compound, system, method, remark, result
"Be-substituted InAs (F-43m, In-site dopant fraction 6.25%, dopant concentration 1.1×10²¹ cm⁻³)", "periodic array of neutral dopants, at the undoped r2SCAN+rVV10 lattice, no spin-orbit coupling", TASK on r2SCAN geometries, the same calculation in HSE06 missed its lab check, blue shift of the absorption edge 0.627 eV; hole Drude effective mass 0.503 m₀; plasma energy Ep without background dielectric screening 1.74 eV
"Sc-doped InGaZnO4 (R3m, 25% of Zn sites substituted, 3.1×10²¹ cm⁻³)", "crystal with Ga and Zn in separate layers, periodic array of neutral dopants, at the undoped r2SCAN lattice, no spin-orbit coupling", LAK on r2SCAN geometries, the same calculation in HSE06 missed its lab check, "absorption-edge blueshift of the pristine host in the rigid-band approximation (RBA) at equivalent electron doping 1.960 eV; electron optical mass (pristine host, rigid-band model, same carrier concentration) 0.646 m₀; unscreened plasmon energy of the undoped host at matched electron density in the rigid-band approximation (RBA) 2.56 eV"
InAs (F-43m) with Be on 3.7% of the In sites (6.6×10²⁰ cm⁻³), "periodic array of neutral dopants, at the undoped r2SCAN+rVV10 lattice, no spin-orbit coupling", TASK on r2SCAN geometries, the same calculation in HSE06 missed its lab check, Moss–Burstein shift from rigid-band doping of the pure host to the same hole concentration 0.403 eV; conductivity effective mass of the undoped host with the same number of holes in the rigid-band model 0.464 m₀; bare plasma energy for the same number of holes in the rigid bands of the undoped host 1.40 eV
Ge (Fd-3m) with Al on 1.85% of the Ge sites (8.1×10²⁰ cm⁻³), "periodic array of neutral dopants, at the undoped r2SCAN lattice, no spin-orbit coupling, conduction band edge taken at L", TASK on r2SCAN geometries, the same calculation in HSE06 missed its lab check, Moss–Burstein shift from rigid-band doping of the pure host to the same hole concentration 0.735 eV; conductivity effective mass of the undoped host with the same number of holes in the rigid-band model 0.274 m₀; bare plasma energy for the same number of holes in the rigid bands of the undoped host 2.02 eV
P6₃mc phase of ZnO with 1.39% of its zinc atoms replaced by antimony (5.9×10²⁰ cm⁻³), "periodic array of neutral dopants, at the undoped r2SCAN lattice, site symmetry 3m, no spin-orbit coupling", TASK on r2SCAN geometries, "the same calculation in HSE06 missed its lab check; another form is close in energy, and other methods may prefer it", "absorption-edge blueshift of the pristine host in the rigid-band approximation (RBA) at equivalent electron doping 0.882 eV; electron optical mass (pristine host, rigid-band model, same carrier concentration) 0.398 m₀; unscreened plasmon energy of the undoped host at matched electron density in the rigid-band approximation (RBA) 1.43 eV"
InAs (F-43m) with C on 1.56% of the As sites (2.8×10²⁰ cm⁻³), "periodic array of neutral dopants, at the undoped r2SCAN+rVV10 lattice, no spin-orbit coupling", LAK on r2SCAN geometries, the same calculation in HSE06 missed its lab check, blue shift of the absorption edge 0.182 eV; hole Drude effective mass 0.491 m₀; plasma energy Ep without background dielectric screening 0.883 eV
P6₃mc phase of GaN with 2.08% of its gallium atoms replaced by zinc (9.2×10²⁰ cm⁻³), "periodic array of neutral dopants, at the undoped r2SCAN lattice, no spin-orbit coupling", HSE06 on r2SCAN geometries, this method missed its lab check, Moss–Burstein shift from rigid-band doping of the pure host to the same hole concentration 0.245 eV; conductivity effective mass of the undoped host with the same number of holes in the rigid-band model 1.38 m₀; bare plasma energy for the same number of holes in the rigid bands of the undoped host 0.957 eV
"Be-doped InP (F-43m, 6.1×10²⁰ cm⁻³, 3.12% of In sites substituted)", "periodic array of neutral dopants, at the undoped r2SCAN+rVV10 lattice, no spin-orbit coupling", LAK on r2SCAN geometries, the same calculation in HSE06 missed its lab check, Moss–Burstein shift from rigid-band doping of the pure host to the same hole concentration 0.315 eV; conductivity effective mass of the undoped host with the same number of holes in the rigid-band model 0.551 m₀; bare plasma energy for the same number of holes in the rigid bands of the undoped host 1.24 eV
crystalline germanium (Fd-3m) with 8.1×10²⁰ cm⁻³ of bismuth impurities occupying 1.85% of the lattice sites, "periodic array of neutral dopants, at the undoped r2SCAN lattice, no spin-orbit coupling, conduction band edge taken at L", LAK on r2SCAN geometries, the same calculation in HSE06 missed its lab check; the sampled k-points may miss some valleys, "increase in the optical gap ΔEg,opt (undoped host, equal electron density in jellium) 0.386 eV; optical effective mass of the undoped host with the same number of electrons added in a jellium background 0.188 m₀; unscreened free-carrier plasma energy of the undoped crystal with as many electrons and a uniform neutralising background 2.44 eV"
"Te-doped InAs (F-43m, 2.8×10²⁰ cm⁻³, 1.56% of As sites substituted)", "periodic array of neutral dopants, at the undoped r2SCAN+rVV10 lattice, no spin-orbit coupling", DFT (r2SCAN), the same calculation in HSE06 missed its lab check; the sampled k-points may miss some valleys, "increase in the optical gap ΔEg,opt (undoped host, equal electron density in jellium) 1.287 eV; optical effective mass of the undoped host with the same number of electrons added in a jellium background 0.233 m₀; unscreened free-carrier plasma energy of the undoped crystal with as many electrons and a uniform neutralising background 1.28 eV"
GaN (P63mc) with O on 2.78% of the N sites (1.2×10²¹ cm⁻³), "periodic array of neutral dopants, at the undoped r2SCAN lattice, no spin-orbit coupling", TASK on r2SCAN geometries, the same calculation in HSE06 missed its lab check, "absorption-edge blueshift of the pristine host in the rigid-band approximation (RBA) at equivalent electron doping 1.516 eV; electron optical mass (pristine host, rigid-band model, same carrier concentration) 0.445 m₀; unscreened plasmon energy of the undoped host at matched electron density in the rigid-band approximation (RBA) 1.95 eV"
P6₃mc phase of GaN with 1.39% of its gallium atoms replaced by beryllium (6.1×10²⁰ cm⁻³), "periodic array of neutral dopants, at the undoped r2SCAN lattice, no spin-orbit coupling", LAK on r2SCAN geometries, the same calculation in HSE06 missed its lab check, Moss–Burstein shift from rigid-band doping of the pure host to the same hole concentration 0.170 eV; conductivity effective mass of the undoped host with the same number of holes in the rigid-band model 1.49 m₀; bare plasma energy for the same number of holes in the rigid bands of the undoped host 0.751 eV